DFT results

GdAu3 (Fm-3m, No. 225) was studied in GGA-PBE, where its net moment equals 1.8 μB/atom.
Within r²SCAN, BaNiSe2 (P4/nmm, No. 129) is found to have a density of 5.84 g/cm³, an energy above competing phases of 29 meV/atom, a cohesive energy of 4.27 eV/atom and a states at Fermi level of 0.25 per eV per atom.
Tl2TaWO6 (Imma, No. 74) was studied in r2SCAN+U, where its net moment equals 0.1 μB/atom.
CaMg2 (P63/mmc, No. 194) was studied in GGA-PBE, where its density equals 1.73 g/cm³, its energy above competing phases equals -48 meV/atom, its cohesive energy equals 1.76 eV/atom and its states at Fermi level equals 0.64 per eV per atom.